formula; symmetry; system; method; remark; result
CaZrIr2Al; I-4m2; -; DFT-r2SCAN; -; bulk resistivity at room temperature 33.8 μΩ-cm
monoclinic BeMgSe2; Cm; -; DFT-r2SCAN; doubtful; m_e* 0.42 mₑ
tetragonal AlZr2; I4/mcm; +1.5% [100] uniaxial strain; DFT-r2SCAN; -; "density of electronic states g(E) within roughly 0.2 eV on either side of the Fermi level 1.059 states/eV per atom; strain energy 1.207 meV atom⁻¹; uniaxial normal stress (compression negative) 1.294 GPa"
cubic Ca3InO; Pm-3m; P = 2 GPa; DFT-PBEsol; -; electron mean free path λ (300 K) 4.588 nm
K2AlF5; P4/mmm; -; DFT (LDA); -; theoretical minimum vertical band gap 6.712 eV
trigonal MoSe3TeZr; P3m1; -1% (0001) biaxial strain; TPSS; -; density of electronic states g(E) within roughly 0.2 eV on either side of the Fermi level 0.435 states/eV per atom
monoclinic CsIn2KO2; Cm; applied [001]–[010] shear of +3.6%; AM05; -; theoretical energy band gap 0.72 eV
Cu2HgSnTe4; I-42m; -; DFT-r2SCAN; -; volume 30.3 Å3/atom
orthorhombic AlAu4Ca2GaMg2; C222; -3% (010) biaxial strain; DFT-r2SCAN; doubtful; density of electronic states g(E) within roughly 0.2 eV on either side of the Fermi level 0.393 states/eV per atom
MgHg2Se2Te; Cm; -; PET-OMat-S (machine-learned potential); without LO-TO splitting; highest phonon wavenumber at q = 0 (without LO–TO splitting) 263 cm^-1
tetragonal Ba2BiBrCa2Te2; I4/mmm; -; DFT-PBEsol; -; Θ_D (elastic) 185.6 K
orthorhombic CdO4SnZn; Imma; -; DFT-PBEsol; doubtful; hole effective mass m_h* harmonically averaged over directions 1.871 mₑ
tetragonal IrSrTi; P4/nmm; -; DFT-r2SCAN; -; "calculated density 7.037 g/cm3; avg. NN distance r_NN 2.798 angstrom; lattice parameter a 4.268 angstrom; lattice constant c 8.489 angstrom; Ti-site bond length averaged over the 4 nearest neighbours 2.523 angstrom"
HfCrAg; P4/nmm; -; DFT-r2SCAN; -; "calculated density 11.28 g/cm3; avg. NN distance r_NN 2.705 angstrom; lattice parameter a 2.965 angstrom; lattice constant c 11.33 angstrom; Cr-site bond length averaged over the 14 nearest neighbours 2.846 angstrom"
tetragonal BeMnO4Zn2; I-42m; at the lattice parameters of MgBeZn2O4; MS0; -; largest local magnetic moment (spin contribution) 4.435 μB
Al5P3As2; C2; -; MACE-MPA-0 (machine-learned potential); -; "arithmetic mean of the Voigt and Reuss shear moduli 41.95 GPa; polycrystalline Young's modulus (Hill) 109.4 GPa; Poisson's ratio (Voigt–Reuss–Hill average) 0.304; hardness (Vickers, empirical estimate) 6.334 GPa; aggregate compressional wave velocity V_P 7.171 km s⁻¹; v_t (polycrystal) 3.808 km s⁻¹"